When RuRhAl (P3m1) is calculated with MACE-MPA-0 (machine-learned potential), the volume per atom is 14.1 A^3/atom.
We ran SevenNet-0 (machine-learned potential) on NiRuGe₂ (#123) (-1.5% biaxial strain parallel to (001)) and found that its volume per atom is 13.8 A^3/atom.